Computed values

Task: estimate the HSE result for phosphorus on the silicon site near the SiO2/silicon(001) interface (Si side of interface 1, d = 2.7 Å) (remark: one site in one model; includes a wider rearrangement of the stack; this method missed its lab check).
Answer: thermodynamic transition level ε(+1/0) relative to the Si valence band maximum 0.60 eV

Q: What does TASK give for near-interface V_O in a HfO2/SiO2/Si(001) heterostructure (depth 4.6 Å into a-HfO2 from the second SiO2–HfO2 interface (interface 3), bonded to 3 Hf) (remark: one site in one model; a metastable level in HSE06; the same calculation in HSE06 missed its lab check)?
A: The thermodynamic transition level ε(+1/0) relative to the Si valence band maximum is 0.30 eV.

Task: estimate the r²SCAN result for a near-interface Si vacancy in Si4O5N2/Si(001) (d = 0.6 Å into Si from interface 2, site coordinated by 2 O and 2 Si atoms) (remark: one site in one model; one charge is only metastable; includes a wider rearrangement of the stack; its rebonding leaves an atom further out short of a bond; the same calculation in HSE06 missed its lab check).
Answer: thermodynamic transition level ε(+2/0) relative to the Si valence band maximum -0.53 eV

Q: What does r²SCAN give for interstitial O in the HfO2/Si(001) interface region (0.7 Å into the Si from interface 1, the upper (001) face of Si against HfO2, bonded to 2 Hf + 1 Si at charge 0, bonded to 3 Hf at charge -2) (remark: one site in one model; one charge is only metastable; includes a wider rearrangement of the stack; its rebonding leaves an atom further out short of a bond; the defect moves or rebonds away from this site; not converged with the cell's size; its depth differs with its charge; the same calculation in HSE06 missed its lab check)?
A: The thermodynamic transition level ε(0/-1) relative to the Si valence band maximum is 2.18 eV.